Calculated properties

harmonic transition-state theory on RPBE//rev-vdW-DF2 run on surface step MoBr₄* + SiI₃* → MoBr₃* + SiBrI₃* at Si-terminated MoSi₂(10-11) in its hexagonal phase (remark: the surface itself rearranges; close to its periodic image, so may depend on the cell's size; the path's real top is probably higher; only an estimate, as no saddle converged; further bonds break past the saddle) finished: lg(k_rev/s⁻¹) at 300 °C, site-normalised, unit coverages = 7.0
harmonic transition-state theory on rev-vdW-DF2 run on the reaction CNH2* → CNH* + H* on Si/Ti-terminated Ti5Si3(0001) (remark: this method missed its lab check on barriers; the program warned about an electronic state; an adsorbed atom has sunk below the surface; the barrier may be too low, as DFT didn't follow the whole path) finished: lg(k_rev/s⁻¹) at 300 °C, site-normalised, unit coverages = -8.7
harmonic transition-state theory on RPBE//rev-vdW-DF2 run on the reaction NH3* → NH2* + H* on Ir(111) precovered with 2.9 CH2CHCH2 per nm², 1.03 nm² cell finished: lg(k_rev/s⁻¹) at 300 °C, site-normalised, unit coverages = 5.5, log₁₀ of the reaction probability per gas-surface collision at 300 °C, without blocking by the layer = -13.3
harmonic transition-state theory on rev-vdW-DF2 run on H-transfer step from adsorbed CH₂CCH₂ to the Co(0001) surface, CH₂CCH₂* → CH₂CCH* + H* (remark: this method missed its lab check on barriers; the saddle is mainly another motion than the bond's breaking) finished: lg(k_rev/s⁻¹) at 300 °C, site-normalised, unit coverages = 4.2, reactive sticking coefficient at 300 °C (log10) = 0.0
harmonic transition-state theory on optB88-vdW//rev-vdW-DF2 run on the reaction Rh(acac)(CO)2* + H* → Rh(CO)2* + Hacac* on Rh(111), Hacac: acetylacetone (enol), acac: acetylacetonate (remark: the same calculation in rev-vdW-DF2 missed its lab check on barriers; a ligand is bound by another atom than usual; the saddle is only one stage's, and another may be higher; DFT didn't follow the whole path) finished: lg(k_rev/s⁻¹) at 300 °C, site-normalised, unit coverages = 6.9
harmonic transition-state theory on optB88-vdW//rev-vdW-DF2 run on reaction Al(C2H5)(Cp)* → Al(Cp)* + C2H5* on Al/Ir-terminated IrAl(110) (remark: the same calculation in rev-vdW-DF2 missed its lab check on barriers; the barrier may be far too high, as the top wasn't joined to the reactant; no saddle, as the path falls straight to the products) finished: lg(k_rev/s⁻¹) at 300 °C, site-normalised, unit coverages = 4.6
harmonic transition-state theory on RPBE//rev-vdW-DF2 run on the reaction acac* + H2O2* → Hacac* + OOH* on Cu(111), Hacac: acetylacetone (enol), acac: acetylacetonate finished: lg(k_rev/s⁻¹) at 300 °C, site-normalised, unit coverages = 9.9
harmonic transition-state theory on r2SCAN+rVV10//rev-vdW-DF2 run on reaction Ru(C2H5)Cp(CO)2* + O* → Ru(cyclo[CCHCHCHCH])(C2H5)(CO)2* + OH* on Ru(10-11) (remark: the same calculation in rev-vdW-DF2 missed its lab check on barriers; a ligand is bound by another atom than usual; an adsorbate's ring lies on the surface, and has nearly left its metal) finished: lg(k_rev/s⁻¹) at 300 °C, site-normalised, unit coverages = -4.6
harmonic transition-state theory on rev-vdW-DF2 run on reaction Si3H8* → SiH3SiH2* + SiH3* on Ni-terminated δ-Ni2Si(100) (axes b < a < c) precovered with 2.9 CH2CHCH2 per nm², 1.05 nm² cell (remark: this method missed its lab check on clean surfaces' barriers; the layer rearranges into a higher form than its reference, and a lower one may exist; an adsorbate has partly split) finished: lg(k_rev/s⁻¹) at 300 °C, site-normalised, unit coverages = 0.6
harmonic transition-state theory on rev-vdW-DF2 run on the reaction CH3C(CH2)(CH3)N* → CH3C(CH2)CH3* + N* on Si-terminated Mo3Si(110) precovered with 14.8 Si per nm², 1.35 nm² cell (remark: this method missed its lab check on clean surfaces' barriers; the surface itself rearranges; the layer rearranges into a higher form than its reference, and a lower one may exist; an adsorbed state may be short-lived; the layer rearranges into a lower form than its reference; the layer has a lower arrangement that the search missed; the barrier may be too low, as DFT didn't follow the whole path) finished: lg(k_rev/s⁻¹) at 300 °C, site-normalised, unit coverages = 3.0
harmonic transition-state theory on RPBE//rev-vdW-DF2 run on reaction Ta(NH3)Cp(CO)2* → Ta(NH2)Cp(CO)2* + H* on N-terminated ε-TaN(10-11) finished: lg(k_rev/s⁻¹) at 300 °C, site-normalised, unit coverages = -4.7
harmonic transition-state theory on optB88-vdW//rev-vdW-DF2 run on the reaction SiH3F* → SiH2F* + H* on Ni/Si-terminated NiSi(010) (axes b < a < c) (remark: the same calculation in rev-vdW-DF2 missed its lab check on barriers; a bond is so stretched that an adsorbate may be little more than its pieces; the barrier may be too low, as DFT didn't follow the whole path) finished: lg(k_rev/s⁻¹) at 300 °C, site-normalised, unit coverages = 7.2
harmonic transition-state theory on RPBE//rev-vdW-DF2 run on dissociation of adsorbed SiH₃Cl into SiH₃* and Cl* on Si-terminated CoSi₂(111) bearing 0.7 ⁱPr-DAD per nm², 1.49 nm² cell, iPr-dad: 1,4-diisopropyl-1,4-diazabutadiene finished: lg(k_rev/s⁻¹) at 300 °C, site-normalised, unit coverages = -2.3, log₁₀ of the reaction probability per gas-surface collision at 300 °C, without blocking by the layer = -14.2
harmonic transition-state theory on rev-vdW-DF2 run on reaction OH* → H* + O* on Al/Rh-terminated RhAl(110) precovered with 5.9 Al(CH3) per nm², 1.01 nm² cell (remark: this method missed its lab check on clean surfaces' barriers; an adsorbed state may be short-lived; the layer rearranges into a higher form than its reference, and a lower one may exist; only an estimate, as no saddle converged) finished: lg(k_rev/s⁻¹) at 300 °C, site-normalised, unit coverages = 10.3
harmonic transition-state theory on r2SCAN+rVV10//rev-vdW-DF2 run on SiH₃Cl(ads) → SiH₃(ads) + Cl(ads) on NbSi₂(10-12) (Si termination, I precoverage 5.2 nm⁻²), 1.53 nm² cell (remark: the same calculation in rev-vdW-DF2 missed its lab check on clean surfaces' barriers; the layer rearranges into a higher form than its reference, and a lower one may exist; an adsorbed state may be short-lived; the saddle has no imaginary mode on a rigid slab; the surface itself rearranges) finished: lg(k_rev/s⁻¹) at 300 °C, site-normalised, unit coverages = 3.3
harmonic transition-state theory on optB88-vdW//rev-vdW-DF2 run on reaction NH₃* + F* → NH₂* + HF* on Si-terminated Mo₅Si₃(110) (remark: the same calculation in rev-vdW-DF2 missed its lab check on barriers) finished: lg(k_rev/s⁻¹) at 300 °C, site-normalised, unit coverages = 7.0
harmonic transition-state theory on RPBE//rev-vdW-DF2 run on the reaction Al(CH3)F* → Al(CH3)* + F* on Pt(111) finished: lg(k_rev/s⁻¹) at 300 °C, site-normalised, unit coverages = 11.5
harmonic transition-state theory on optB88-vdW//rev-vdW-DF2 run on the reaction Ni(EtCp)* → Ni* + (EtCp)* on Al-terminated Ni2Al3(10-11) (remark: the same calculation in rev-vdW-DF2 missed its lab check on barriers; the surface itself rearranges; a lower minimum than the products' lies just after the saddle; DFT didn't follow the whole path) finished: lg(k_rev/s⁻¹) at 300 °C, site-normalised, unit coverages = 3.3
harmonic transition-state theory on RPBE//rev-vdW-DF2 run on surface step HCOOH* → HCO* + OH* on Mo (321) precovered by 2.4 (Cp) per nm², 1.67 nm² cell (remark: the layer rearranges into a lower form than its reference; the layer has a lower arrangement that the search missed) finished: lg(k_rev/s⁻¹) at 300 °C, site-normalised, unit coverages = -3.4
harmonic transition-state theory on rev-vdW-DF2 run on the reaction SiBr2Cl2* → SiBr2Cl* + Cl* on Sc/Si-terminated ScSi(010) (axes c < a < b) (remark: this method missed its lab check on barriers; it probably has a faster way to split; only an estimate, as no saddle converged; a reactant or product has no intact minimum) finished: lg(k_rev/s⁻¹) at 300 °C, site-normalised, unit coverages = -22.4
harmonic transition-state theory on r2SCAN+rVV10//rev-vdW-DF2 run on dissociation of adsorbed Al(CH₃)₂ClF into adsorbed Al(CH₃)₂Cl and F on the Al/Ru-terminated RuAl(110) surface (remark: the same calculation in rev-vdW-DF2 missed its lab check on barriers; only an estimate, as no saddle converged; the slab's lower magnetic state isn't used) finished: lg(k_rev/s⁻¹) at 300 °C, site-normalised, unit coverages = 7.0
harmonic transition-state theory on rev-vdW-DF2 run on the reaction SiH4* → SiH3* + H* on Si-terminated NiSi2(111) precovered with 1.7 PF3 per nm², 1.15 nm² cell (remark: this method missed its lab check on clean surfaces' barriers; an adsorbed state may be short-lived) finished: lg(k_rev/s⁻¹) at 300 °C, site-normalised, unit coverages = -0.1
harmonic transition-state theory on optB88-vdW//rev-vdW-DF2 run on reaction SiH3CH3* → CH3* + SiH3* on Ru/Si-terminated CsCl-type RuSi(110) precovered with 2.1 tmm per nm², 0.97 nm² cell, tmm: trimethylenemethane (remark: the same calculation in rev-vdW-DF2 missed its lab check on clean surfaces' barriers; the surface itself rearranges) finished: lg(k_rev/s⁻¹) at 300 °C, site-normalised, unit coverages = -3.5, log₁₀ of the reaction probability per gas-surface collision at 300 °C, without blocking by the layer = -10.6
harmonic transition-state theory on rev-vdW-DF2 run on reaction Hf(Cp)* + H* → Hf* + CpH* on Hf/N-terminated HfN(100) (remark: this method missed its lab check on barriers; only an estimate, as no saddle converged) finished: lg(k_rev/s⁻¹) at 300 °C, site-normalised, unit coverages = 10.2
harmonic transition-state theory on RPBE//rev-vdW-DF2 run on fluorine transfer to the surface (SiF₄* → SiF₃* + F*) on tetragonal WSi₂(112) with Si termination and an initial F adatom density of 9.6 nm⁻², 1.24 nm² cell (remark: the surface itself rearranges; the layer rearranges into a higher form than its reference, and a lower one may exist; an adsorbed state may be short-lived; may include a further rebuilding of the surface) finished: lg(k_rev/s⁻¹) at 300 °C, site-normalised, unit coverages = -0.2
harmonic transition-state theory on RPBE//rev-vdW-DF2 run on reaction HCl* + O* → OH* + Cl* on Si/Ti-terminated C54-TiSi2(131) (axes a < b < c) (remark: a reactant or product has no intact minimum) finished: lg(k_rev/s⁻¹) at 300 °C, site-normalised, unit coverages = -3.9
harmonic transition-state theory on r2SCAN+rVV10//rev-vdW-DF2 run on the reaction HI* → H* + I* on Al-terminated Al3Ta(110) precovered with 6.5 I per nm², 1.4 nm² cell (remark: the same calculation in rev-vdW-DF2 missed its lab check on clean surfaces' barriers; the surface itself rearranges; the layer rearranges into a lower form than its reference; the layer rearranges into a higher form than its reference, and a lower one may exist; an adsorbed state may be short-lived; the layer has a lower arrangement that the search missed; the products may have a lower form, or attract) finished: lg(k_rev/s⁻¹) at 300 °C, site-normalised, unit coverages = 4.0
harmonic transition-state theory on RPBE//rev-vdW-DF2 run on reaction Al(C2H5)2(Cp)* → Al(C2H5)2* + (Cp)* on Al/Cu-terminated η2-CuAl(001) (axes b < c < a) finished: lg(k_rev/s⁻¹) at 300 °C, site-normalised, unit coverages = 4.2, reactive sticking coefficient at 300 °C (log10) = -10.0
harmonic transition-state theory on r2SCAN+rVV10//rev-vdW-DF2 run on reaction Ni(tmeda)Cl2* + Al(CH3)2* → Ni(tmeda)Cl* + Al(CH3)2Cl* on Ni(111), tmeda: tetramethylethylenediamine (remark: the same calculation in rev-vdW-DF2 missed its lab check on barriers; a bond is so stretched that an adsorbate may be little more than its pieces; a pose with a barely broken bond is lower; the path may rise further; only an estimate, as no saddle converged) finished: lg(k_rev/s⁻¹) at 300 °C, site-normalised, unit coverages = 5.2
harmonic transition-state theory on r2SCAN+rVV10//rev-vdW-DF2 run on Langmuir–Hinshelwood reaction between Mo(NH₂)Br₃* and H* giving Mo(NH₂)Br₂* and HBr* on Mo/N-terminated beta-Mo₂N(001) (remark: the same calculation in rev-vdW-DF2 missed its lab check on barriers; the path's real top is probably higher; only an estimate, as no saddle converged) finished: lg(k_rev/s⁻¹) at 300 °C, site-normalised, unit coverages = 8.4
harmonic transition-state theory on RPBE//rev-vdW-DF2 run on the reaction SiH2Cl2* → SiHCl2* + H* on Co/Si-terminated CoSi(100) precovered with 4.3 PF3 per nm², 1.17 nm² cell finished: lg(k_rev/s⁻¹) at 300 °C, site-normalised, unit coverages = 10.8, log₁₀ of the reaction probability per gas-surface collision at 300 °C, without blocking by the layer = -12.2
harmonic transition-state theory on r2SCAN+rVV10//rev-vdW-DF2 run on reaction step from Al(CH₃)₃F* and WOF₃* to Al(CH₃)₂F* and WO(CH₃)F₃* on the W(110) facet (remark: the same calculation in rev-vdW-DF2 missed its lab check on barriers; a bond is so stretched that an adsorbate may be little more than its pieces; a lower path, on which other bonds change too, may exist; further bonds break past the saddle) finished: lg(k_rev/s⁻¹) at 300 °C, site-normalised, unit coverages = -5.0